Computed values

Within PBEsol, a film with its surfaces parallel to the (001) planes of Pd (about 10 Å thick) is found to have a vacuum work function of 5.21 eV. Within r2SCAN, the (100) surface of Mo3B2 (P4/mbm) (9.0 Å film) is found to have a vacuum work function of 4.43 eV. Within HSE06, a film with its surfaces parallel to the (110) planes of AlSb (about 8 Å thick) (remark: doubtful: this k-mesh is coarse for a metal) is found to have a vacuum work function of 5.12 eV. Within PBEsol, the CaHgSb (10-10) surface (No. 189) (20.7 Å film) is found to have a vacuum work function of 3.32 eV.